crystal; case; theory; remark; result
2×2 In0.5Ga0.5P(001) surface under H coverage; "band of the P-Zn stretch of Zn bonded to C and P (mixed with the motion of the slab's own bonds; one mode per cell) at the reacting site after the step Zn(CH3)2(g) + H* → ZnCH3* + CH4(g) (at a surface P atom; with one H on each dimer), 1.3 nm² cell"; PBEsol; "not checked against measurements; the product may have lower forms; rough, from few k-points"; absolute IR intensity A per cell (E ∥ surface, both directions summed) 56 km/mol
(101)-oriented alpha-cristobalite SiO2 with 4.9 Q3 Si-OH surface sites per nm²; "band of the rock of CH3 bonded to N (mixed with the bend of NH bonded to C and Hf; the lower in wavenumber of 2 such; one mode per cell) at the reacting site after the step O-HfCl3* + MeNH2 → O-HfCl2(NHMe)* + HCl (earlier: HfCl4 binds at O-H and loses Cl as HCl), 1.6 nm² cell"; r2SCAN+rVV10; "not checked against measurements; the product may have lower forms"; IR intensity per cell from the dynamic dipole normal to the surface 39 km/mol
amorphous InGaZnO4 with 6.9 OH/nm²; "band of the antisymmetric deformation of SiH3 bonded to O (mixed with the umbrella of SiH3 bonded to O; Si-O stretch of O bonded to Ga and Si; the higher in wavenumber of 2 such; one mode per cell) at the reacting site before the step O-SiH3* + H2O → O-SiH2(OH)* + H2 (earlier: SiH3(NiPr2) binds at O-H and loses NiPr2 as HNiPr2), 1.2 nm² cell"; PBEsol; "not checked against measurements; one small patch, and a learned potential made the glass"; IR intensity per cell from the dynamic dipole normal to the surface 8.3 km/mol
(2×1)-reconstructed Si(001) with all other surface sites left bare; "band of the Si-Br stretch of Br bonded to Si (mixed with the motion of the slab's own bonds; one mode per cell) at the reacting site before the step Br* + H* → HBr(g) (at the two atoms of one dimer (Si-Br and Si-H)), 2.4 nm² cell"; rev-vdW-DF2; not checked against measurements; IR intensity per cell from the dynamic dipole normal to the surface 14 km/mol